formula & symmetry & system & method & calculated widest gap near the Fermi level [eV] & calculated gap between filled and empty levels [eV] \\
\hline
ordered MoSe$_{0.75}$Te$_{1.25}$ & No. 6 & neutral $\mathrm{V_{Se}}$ center (site 2 of 3), supercell of 24 atoms & B3LYP & 0.926 & 0.926 \\